formula & symmetry & method & result \\
\hline
Sr2Ag4In3 & Cmce, No. 64 & r2SCAN & ε2^inter(3 eV) 5.1; ε2^inter(5 eV) 3.9 \\
K4Na2Pd(HIO6)2·8H2O & P-1, No. 2 & r2SCAN+SOC & ΔSO 0.31 eV; spin-orbit-induced spin splitting in the valence band 0.00 meV; spin-splitting parameter α of the valence band 0.00 eV Å; conduction-band spin splitting 0.00 meV; spin-splitting coefficient α for conduction electrons 0.00 eV Å \\
Ti2Nb4Ge5 & Ibam & r2SCAN & titanium 3d density of states at the Fermi energy per eV per titanium atom 0.63; niobium 4d density of states at the Fermi energy per eV per niobium atom 0.76; germanium 4s density of states at the Fermi energy per eV per germanium atom 0.011; germanium 4p density of states at the Fermi energy per eV per germanium atom 0.083 \\
NiCrV4O12 & P1, No. 1 & r2SCAN+U & average net Bader charge per Ni atom 1.42 e; average net Bader charge per Cr atom 1.95 e; average net Bader charge per V atom 2.28 e; average net Bader charge per O atom -1.04 e \\
Ti6O2N & P-31m & r2SCAN & Ti 3d orbital occupancy per atom 2.8; occupied Ti 3d band center relative to the Fermi level -1.71 eV; O 2p orbital occupancy per atom 4.9; occupied O 2p band center relative to the Fermi level -7.31 eV; N 2p orbital occupancy per atom 4.1; occupied N 2p band center relative to the Fermi level -5.23 eV \\
C5H8CuO5 & P21/c & r2SCAN+rVV10 shifted to the HSE06 gap & index of refraction at 589 nm approximately perpendicular to the bc-plane 1.54; b-axis refractive index at 589 nm 1.69; n(589 nm) at 8° from c 1.70 \\
Cs3Li2NpBr9 & P-3m1 & r2SCAN+U & V/N 35.0 Å^3/atom \\
Rb3ScNp2S6 & C2/m, No. 12 & r2SCAN+rVV10 shifted to the HSE06 gap & refractive index at 589 nm normal to the ab plane 2.26; b-axis refractive index at 589 nm 2.89; refractive index na at 589 nm 2.91 \\
LiY3Rh2 & P-3m1, No. 164 & r2SCAN & E_f -0.62 eV/atom \\
Mg4P6N12Te & I-43m & r2SCAN & band-gap shift per unit pressure 55.1 meV/GPa; calculated derivative of the band gap with respect to ln V -8.46 eV; calculated derivative of the smallest direct gap with respect to ln V -8.46 eV; hydrostatic bulk modulus 153 GPa \\
C16H13Cl2N3S & C2/c, No. 15 & r2SCAN+rVV10 & hole effective mass at 3° from the a axis 34 m0 \\
TiMnCo2Ir2In2 & P-4m2, No. 115 & r2SCAN & small-sphere absorption in water over the 400–700 nm range 9.0 μm²/μm³; small-sphere absorption in water over the 700–1350 nm range 3.7 μm²/μm³ \\
CuAsBrCl6 & P1 & r2SCAN+rVV10 & electron effective mass m* 8.70 m0 \\
Ba2BeUS5 & Cmc21 & HSE06 & calculated energy gap 2.02 eV \\
Na2Cu2ThS4 & C2/m, No. 12 & r2SCAN shifted to the HSE06 gap & zero-frequency electronic refractive index 2.40; ion-clamped dielectric constant 5.78; 589 nm refractive index 2.59; long-wavelength Δn 0.218; birefringence Δn at 589 nm 0.303; direct optical absorption onset E_onset at 1 μm⁻¹ 2.43 eV \\
SrCaRh2Ge2 & P4mm & r2SCAN & electric field gradient asymmetry η at the rhodium nucleus 0.62 \\
SeS2 & C2, No. 5 & r2SCAN+rVV10 & E_f 0.05 eV/atom \\
Y2RuF2 & I4/mmm, No. 139 & r2SCAN & plasma frequency ωp 2.63 eV; √⟨v_F²⟩ 4.59 ×10⁵ m/s; ρ0λ product 34.1 ×10⁻¹⁶ Ω m²; minimum plasma frequency 0.80 eV; maximum Drude plasma frequency 3.17 eV; ρ0λ along the best axis 23.6 ×10⁻¹⁶ Ω m² \\
Cs2Pu2F7 & Cmmm & r2SCAN+U & nearest-neighbour bond length d(Pu–F) 2.42 angstrom; nearest-neighbour bond length d(Cs–F) 2.87 angstrom \\
Co3Ti(PO4)4 & Pm, No. 6 & r2SCAN+U & separation of the two highest valence bands in the VBM spin channel 0.26 eV \\
MnSnF4 & C2/c, No. 15 & r2SCAN+U & K0 66 GPa \\
Cr3As & Pm-3n, No. 223 & r2SCAN & K0 48 GPa \\
CuAlGeS4 & I-4 & r2SCAN & electron density-of-states effective mass 0.97 m0; electron effective density of states (Nc) at 300 K 2.4e+19 cm^-3; E_CB2 − E_CB1 0.82 eV; hole effective mass 2.0 m0; valence band DOS mass 9.2 m0; Nv at 300 K 7e+20 cm^-3 \\
Fr2AuCl4 & P4/mmm, No. 123 & r2SCAN+rVV10 & electron density-of-states effective mass 20 m0; electron effective density of states (Nc) at 300 K 2.2e+21 cm^-3; energy offset of the next same-spin conduction band 1.78 eV; hole effective mass 15 m0; valence band DOS mass 15 m0; Nv at 300 K 1.4e+21 cm^-3 \\